{"formula": "CoMn8", "sg": "#139", "xc": "MEAM (force field)", "remark": "not the ground state", "elastic constant C44 [GPa]": 63.96, "Poisson's ratio (Hill average)": 0.366, "longitudinal speed of sound in a polycrystal [km/s]": 5.154, "transverse speed of sound in a polycrystal [km/s]": 2.367, "elastic Debye temperature [K]": 344.5}
{"formula": "Al5Pd4Co", "sg": "#123", "xc": "MACE-MPA-0 (machine-learned potential)", "elastic constant C44 [GPa]": 83.47, "Poisson's ratio (Hill average)": 0.353, "longitudinal speed of sound in a polycrystal [km/s]": 5.548, "transverse speed of sound in a polycrystal [km/s]": 2.647, "elastic Debye temperature [K]": 369.7}
{"formula": "Ti2WCu", "sg": "P4/mmm", "xc": "EAM (force field)", "remark": "doubtful: it relaxed to a cell whose proportions differ from the given one's by over 8%", "elastic constant C44 [GPa]": 93.42, "Poisson's ratio (Hill average)": 0.319, "longitudinal speed of sound in a polycrystal [km/s]": 5.238, "transverse speed of sound in a polycrystal [km/s]": 2.703, "elastic Debye temperature [K]": 358.7}
{"formula": "ZnRh5W4", "sg": "#123", "xc": "PET-MAD-S 1.6 (machine-learned potential)", "elastic constant C44 [GPa]": 138.7, "Poisson's ratio (Hill average)": 0.308, "longitudinal speed of sound in a polycrystal [km/s]": 5.088, "transverse speed of sound in a polycrystal [km/s]": 2.680, "elastic Debye temperature [K]": 367.0}